DFT results

formula & symmetry & system & method & result \\
\hline
YTaN2O & P3221 & - & MACE-MPA-0 (machine-learned potential) & V/N 12.7 Å3/atom \\
Pt2Cu3Au3 & P2/m & P2/m order with 67% unlike pairs & DFT (PBEsol) & V/N 14.6 Å3/atom \\
tetragonal Pt$_{3}$ReSi$_{4}$Y$_{2}$ & #115 & - & DFT (r2SCAN) & crystal density 10.31 g cm⁻³; mean nearest-neighbor separation 2.576 Å; unit-cell edge length a 4.170 Å; lattice constant c 9.834 Å; ⟨d⟩ from the Re site to its 4 NNs 2.436 Å \\
PdLi4 & Immm & - & BEEF-vdW & electronic DOS in a window of about ±0.2 eV centered on the Fermi energy 0.332 states/eV per atom \\
D8m pentatungsten trisilicide & - & - & MS-B86bl & electronic DOS in a window of about ±0.4 eV centered on the Fermi energy 0.560 states/eV per atom \\
CsLaSTe & R3m & - & hybrid DFT (HSE06) & computed band-gap energy 2.33 eV \\
Ba3ZnO4 & Amm2 & - & DD-r2SCANH & strong-absorption onset (α = 10 μm⁻¹) 4.969 eV; 589 nm reflectivity 8.966 %; real part of the complex refractive index at 589 nm 1.855; optical extinction coefficient at a wavelength of 589 nm 0.000; real part of the complex refractive index at 193 nm 2.284; optical extinction coefficient at a wavelength of 193 nm 0.315 \\
tetragonal GeMg$_{2}$Te$_{4}$ & #121 & - & RS-DDH & computed minimum direct band gap 2.278 eV \\